cobalt sulfarsenide (Pmn21, no. 31), at 300 K by DFT-r2SCAN → phonon frequency at 50% of cumulative κ_lat (grain size 100 nm) 136 cm⁻¹, phonon frequency at 90% of cumulative κ_lat (grain size 100 nm) 257 cm⁻¹
Ba6O5F (C2/m), at 300 K by DFT-r2SCAN → phonon frequency at 50% of cumulative κ_lat (grain size 100 nm) 54 cm⁻¹, phonon frequency at 90% of cumulative κ_lat (grain size 100 nm) 123 cm⁻¹
Zn3Ga2Cr12S24 (I-4m2, no. 119), at 300 K by DFT-r2SCAN → phonon frequency at 50% of cumulative κ_lat (grain size 100 nm) 74 cm⁻¹, phonon frequency at 90% of cumulative κ_lat (grain size 100 nm) 158 cm⁻¹
Sr2Cu(PO4)2 (C2/m), at 600 K by DFT-r2SCAN → phonon frequency at 50% of cumulative κ_lat (grain size 100 nm) 71 cm⁻¹, phonon frequency at 90% of cumulative κ_lat (grain size 100 nm) 439 cm⁻¹
K3B6O10Br (R3m, no. 160), at 600 K by DFT-r2SCAN → phonon frequency at 50% of cumulative κ_lat (grain size 100 nm) 84 cm⁻¹, phonon frequency at 90% of cumulative κ_lat (grain size 100 nm) 661 cm⁻¹
Sr3CuPtO6 (C2/c, no. 15), at 600 K by DFT-r2SCAN → phonon frequency at 50% of cumulative κ_lat (grain size 100 nm) 69 cm⁻¹, phonon frequency at 90% of cumulative κ_lat (grain size 100 nm) 188 cm⁻¹
PbHfS3 (Pnma, no. 62), at 300 K by r2SCAN+rVV10 → phonon frequency at 50% of cumulative κ_lat (grain size 100 nm) 50 cm⁻¹, phonon frequency at 90% of cumulative κ_lat (grain size 100 nm) 129 cm⁻¹
La2ZnNiO6 (R-3, no. 148), at 300 K by r2SCAN+U → phonon frequency at 50% of cumulative κ_lat (grain size 100 nm) 97 cm⁻¹, phonon frequency at 90% of cumulative κ_lat (grain size 100 nm) 402 cm⁻¹
post-perovskite calcium ruthenium trioxide, at 600 K by DFT-r2SCAN → phonon frequency at 50% of cumulative κ_lat (grain size 100 nm) 141 cm⁻¹, phonon frequency at 90% of cumulative κ_lat (grain size 100 nm) 447 cm⁻¹
Na2Li2B2O5 (Cmcm, no. 63), at 300 K by DFT-r2SCAN → phonon frequency at 50% of cumulative κ_lat (grain size 100 nm) 128 cm⁻¹, phonon frequency at 90% of cumulative κ_lat (grain size 100 nm) 300 cm⁻¹
CaScIrO6 (P-31c, no. 163), at 300 K by DFT-r2SCAN → phonon frequency at 50% of cumulative κ_lat (grain size 100 nm) 64 cm⁻¹, phonon frequency at 90% of cumulative κ_lat (grain size 100 nm) 184 cm⁻¹
RuIrF6 (R-3, no. 148), at 300 K by DFT-r2SCAN → phonon frequency at 50% of cumulative κ_lat (grain size 100 nm) 80 cm⁻¹, phonon frequency at 90% of cumulative κ_lat (grain size 100 nm) 182 cm⁻¹
VCoSi (F-43m, no. 216), at 600 K by DFT-r2SCAN → phonon frequency at 50% of cumulative κ_lat (grain size 100 nm) 183 cm⁻¹, phonon frequency at 90% of cumulative κ_lat (grain size 100 nm) 294 cm⁻¹
tellurium trioxide (P6322, no. 182), at 300 K by DFT-r2SCAN → phonon frequency at 50% of cumulative κ_lat (grain size 100 nm) 134 cm⁻¹, phonon frequency at 90% of cumulative κ_lat (grain size 100 nm) 270 cm⁻¹
gallium telluride (R-3m, no. 166), at 600 K by r2SCAN+rVV10 → phonon frequency at 50% of cumulative κ_lat (grain size 100 nm) 49 cm⁻¹, phonon frequency at 90% of cumulative κ_lat (grain size 100 nm) 83 cm⁻¹
Ba2MgAsP (Cmc21, no. 36), at 600 K by r2SCAN+rVV10 → phonon frequency at 50% of cumulative κ_lat (grain size 100 nm) 42 cm⁻¹, phonon frequency at 90% of cumulative κ_lat (grain size 100 nm) 163 cm⁻¹
Ba4La2RuSbO12 (C2/m, no. 12), at 300 K by DFT-r2SCAN → phonon frequency at 50% of cumulative κ_lat (grain size 100 nm) 82 cm⁻¹, phonon frequency at 90% of cumulative κ_lat (grain size 100 nm) 273 cm⁻¹
ZnBe3Se4 (P-43m, no. 215), at 300 K by DFT-r2SCAN → phonon frequency at 50% of cumulative κ_lat (grain size 100 nm) 95 cm⁻¹, phonon frequency at 90% of cumulative κ_lat (grain size 100 nm) 177 cm⁻¹
Zn2GeSe4 (I-42m, no. 121), at 300 K by DFT-r2SCAN → phonon frequency at 50% of cumulative κ_lat (grain size 100 nm) 47 cm⁻¹, phonon frequency at 90% of cumulative κ_lat (grain size 100 nm) 87 cm⁻¹
MgSb2O4 (P42/mbc), at 600 K by DFT-r2SCAN → phonon frequency at 50% of cumulative κ_lat (grain size 100 nm) 61 cm⁻¹, phonon frequency at 90% of cumulative κ_lat (grain size 100 nm) 355 cm⁻¹
tetraindium triselenide (Pnnm, no. 58), at 300 K by r2SCAN+rVV10 → phonon frequency at 50% of cumulative κ_lat (grain size 100 nm) 28 cm⁻¹, phonon frequency at 90% of cumulative κ_lat (grain size 100 nm) 75 cm⁻¹
AgCuVO4 (Pnma), at 300 K by DFT-r2SCAN → phonon frequency at 50% of cumulative κ_lat (grain size 100 nm) 53 cm⁻¹, phonon frequency at 90% of cumulative κ_lat (grain size 100 nm) 282 cm⁻¹
PdSnSe3 (C2/m, no. 12), at 300 K by r2SCAN+rVV10 → phonon frequency at 50% of cumulative κ_lat (grain size 100 nm) 58 cm⁻¹, phonon frequency at 90% of cumulative κ_lat (grain size 100 nm) 104 cm⁻¹
GaAs (P42/mnm), at 600 K by r2SCAN+rVV10 → phonon frequency at 50% of cumulative κ_lat (grain size 100 nm) 71 cm⁻¹, phonon frequency at 90% of cumulative κ_lat (grain size 100 nm) 151 cm⁻¹
ScAsO3 (C2/c, no. 15), at 300 K by DFT-r2SCAN → phonon frequency at 50% of cumulative κ_lat (grain size 100 nm) 76 cm⁻¹, phonon frequency at 90% of cumulative κ_lat (grain size 100 nm) 232 cm⁻¹
Y4OsBr4 (C2/c, no. 15), at 300 K by r2SCAN+rVV10 → phonon frequency at 50% of cumulative κ_lat (grain size 100 nm) 41 cm⁻¹, phonon frequency at 90% of cumulative κ_lat (grain size 100 nm) 117 cm⁻¹
Sc6MoO12 (R-3, no. 148), at 300 K by DFT-r2SCAN → phonon frequency at 50% of cumulative κ_lat (grain size 100 nm) 88 cm⁻¹, phonon frequency at 90% of cumulative κ_lat (grain size 100 nm) 283 cm⁻¹
sodium yttrium orthosilicate (Pnma, no. 62), at 600 K by DFT-r2SCAN → phonon frequency at 50% of cumulative κ_lat (grain size 100 nm) 85 cm⁻¹, phonon frequency at 90% of cumulative κ_lat (grain size 100 nm) 278 cm⁻¹
inverse spinel CuGa2O4 (Imma), at 300 K by DFT-r2SCAN → phonon frequency at 50% of cumulative κ_lat (grain size 100 nm) 105 cm⁻¹, phonon frequency at 90% of cumulative κ_lat (grain size 100 nm) 263 cm⁻¹
Ag2BeSiSe4 (I-4, no. 82), at 300 K by DFT-r2SCAN → phonon frequency at 50% of cumulative κ_lat (grain size 100 nm) 39 cm⁻¹, phonon frequency at 90% of cumulative κ_lat (grain size 100 nm) 139 cm⁻¹
Ba2AgSbO6 (I4/m, no. 87), at 300 K by DFT-r2SCAN → phonon frequency at 50% of cumulative κ_lat (grain size 100 nm) 73 cm⁻¹, phonon frequency at 90% of cumulative κ_lat (grain size 100 nm) 191 cm⁻¹
MnIn2F6 (P-1), at 300 K by r2SCAN+U → phonon frequency at 50% of cumulative κ_lat (grain size 100 nm) 55 cm⁻¹, phonon frequency at 90% of cumulative κ_lat (grain size 100 nm) 248 cm⁻¹